We ran Stillinger-Weber (force field) on Cd4ZnS3Te2 [Cm] and found that its frequency of the lowest Γ-point optical mode (negative values denote imaginary frequencies) is 68.04 cm⁻¹.

When intermetallic Fe2PtMnNi4 [P4/mmm, tetragonal] is calculated with r2SCAN, the frequency of the lowest Γ-point optical mode (negative values denote imaginary frequencies) is 123.9 cm⁻¹.

When BaRuN3 (barium ruthenium nitride) [Cmcm, orthorhombic] is calculated with MACE-MPA-0 (machine-learned potential), the frequency of the lowest Γ-point optical mode (negative values denote imaginary frequencies) is 56.86 cm⁻¹.

We ran PBEsol on Ni2CuIn4 [R-3m] and found that its frequency of the lowest Γ-point optical mode (negative values denote imaginary frequencies) is 74.77 cm⁻¹.

We ran PBEsol on As1 B4 P3 [I-42m, tetragonal] (uniaxial [001] strain of -1%) and found that its frequency of the lowest Γ-point optical mode (negative values denote imaginary frequencies) is 251.5 cm⁻¹.

We ran LDA on Y2Co5As2 [P4/mmm] and found that its frequency of the lowest Γ-point optical mode (negative values denote imaginary frequencies) is 88.20 cm⁻¹.

We ran PET-OMat-S (machine-learned potential) on half-Heusler NbIrGe [F-43m] and found that its frequency of the lowest Γ-point optical mode (negative values denote imaginary frequencies) is 191.3 cm⁻¹.

We ran r2SCAN+D3(BJ) on Sn4TeS7 [P3m1] (+1.5% biaxial strain in the (0001) plane) and found that its frequency of the lowest Γ-point optical mode (negative values denote imaginary frequencies) is 69.08 cm⁻¹.

When YGaCl6 (yttrium gallium chloride) [Fm-3m, cubic] is calculated with SevenNet-0 (machine-learned potential), the frequency of the lowest Γ-point optical mode (negative values denote imaginary frequencies) is -42.04 cm⁻¹.

When intermetallic Ti6RuRh [I4/mmm, tetragonal] is calculated with PET-OMat-S (machine-learned potential), the frequency of the lowest Γ-point optical mode (negative values denote imaginary frequencies) is 136.8 cm⁻¹.

We ran MACE-MPA-0 (machine-learned potential) on ordered Y2Se0.5Te2.5 [C2/m, monoclinic] and found that its frequency of the lowest Γ-point optical mode (negative values denote imaginary frequencies) is 44.14 cm⁻¹.

We ran MACE-MPA-0 (machine-learned potential) on Pb3Cd2S5 (lead cadmium sulfide) [R-3m, rhombohedral] and found that its frequency of the lowest Γ-point optical mode (negative values denote imaginary frequencies) is 28.69 cm⁻¹.

We ran SevenNet-l3i5 (machine-learned potential) on Ag1 O2 Sb1 [R-3m, rhombohedral] and found that its frequency of the lowest Γ-point optical mode (negative values denote imaginary frequencies) is -137.8 cm⁻¹.

We ran LDA on LiCd2GaTe4 (lithium cadmium gallium telluride) [I-4, tetragonal] and found that its frequency of the lowest Γ-point optical mode (negative values denote imaginary frequencies) is 37.74 cm⁻¹.

When As4 Si3 [P-43m, cubic] (uniaxial [111] strain of -1.5%) is calculated with r2SCAN, the frequency of the lowest Γ-point optical mode (negative values denote imaginary frequencies) is 102.3 cm⁻¹.

We ran PBEsol on diplatinum silicide [Fm-3m, cubic] and found that its frequency of the lowest Γ-point optical mode (negative values denote imaginary frequencies) is 164.0 cm⁻¹.

We ran CHGNet 0.3.0 (machine-learned potential) on Cu2VAlO4 (copper vanadium aluminum oxide) [P-3m1, trigonal] and found that its frequency of the lowest Γ-point optical mode (negative values denote imaginary frequencies) is 39.59 cm⁻¹.

When Ag2CdS2 (silver cadmium sulfide) [P2_1/c, monoclinic] is calculated with r2SCAN, the frequency of the lowest Γ-point optical mode (negative values denote imaginary frequencies) is -25.46 cm⁻¹.

When intermetallic Ta2Cd [I4/mmm, tetragonal] is calculated with PBEsol, the frequency of the lowest Γ-point optical mode (negative values denote imaginary frequencies) is 144.4 cm⁻¹.

We ran PBEsol on Pb2ZrSnO6 [Pmm2] and found that its frequency of the lowest Γ-point optical mode (negative values denote imaginary frequencies) is -80.14 cm⁻¹, its direction-averaged optical dielectric constant is 6.013 and its mean long-wavelength refractive index is 2.452.

When Cd3BN3 [P4/mmm] is calculated with r2SCAN, the frequency of the lowest Γ-point optical mode (negative values denote imaginary frequencies) is 55.90 cm⁻¹.

When C6H2F4O2 [P2_1/c, monoclinic] ((010) biaxial strain, ε = +2%) is calculated with r2SCAN+D3(BJ), the frequency of the lowest Γ-point optical mode (negative values denote imaginary frequencies) is 42.08 cm⁻¹.

When intermetallic V5WFe4 [P4/mmm, tetragonal] is calculated with rVV10, the frequency of the lowest Γ-point optical mode (negative values denote imaginary frequencies) is 60.28 cm⁻¹.

We ran PBEsol on Nb1 O8 P2 Rb1 [C2/m, monoclinic] and found that its frequency of the lowest Γ-point optical mode (negative values denote imaginary frequencies) is 20.85 cm⁻¹, its direction-averaged optical dielectric constant is 3.201 and its mean long-wavelength refractive index is 1.789.

When Sr2In6Ga [P-3m1] is calculated with MACE-MPA-0 (machine-learned potential), the frequency of the lowest Γ-point optical mode (negative values denote imaginary frequencies) is 24.13 cm⁻¹.

When RbLiWO4 (rubidium lithium tungsten oxide) [P6_3, hexagonal] is calculated with PBEsol, the frequency of the lowest Γ-point optical mode (negative values denote imaginary frequencies) is 23.94 cm⁻¹, the direction-averaged optical dielectric constant is 2.604, the mean long-wavelength refractive index is 1.614 and the n_e − n_o is 0.002.

We ran PET-OMAD-S (machine-learned potential) on ordered In0.5Al0.5Te [R3m, rhombohedral] and found that its frequency of the lowest Γ-point optical mode (negative values denote imaginary frequencies) is 59.37 cm⁻¹.

When intermetallic FeCo2Ni9 [P4/mmm, tetragonal] is calculated with PBEsol, the frequency of the lowest Γ-point optical mode (negative values denote imaginary frequencies) is 119.4 cm⁻¹.

When Ni5In2Pb [I4/mmm] is calculated with PET-OMat-S (machine-learned potential), the frequency of the lowest Γ-point optical mode (negative values denote imaginary frequencies) is -65.02 cm⁻¹.

We ran SevenNet-0 (machine-learned potential) on Co1 Ge1 Pt1 Si1 [Pm, monoclinic] and found that its frequency of the lowest Γ-point optical mode (negative values denote imaginary frequencies) is 67.15 cm⁻¹.

We ran SevenNet-0 (machine-learned potential) on ordered Sn0.25Ge0.75Te [R-3m, rhombohedral] and found that its frequency of the lowest Γ-point optical mode (negative values denote imaginary frequencies) is -68.25 cm⁻¹.

We ran PET-OMAD-S (machine-learned potential) on intermetallic ZrRhAl [P-62m, hexagonal] and found that its frequency of the lowest Γ-point optical mode (negative values denote imaginary frequencies) is 120.6 cm⁻¹.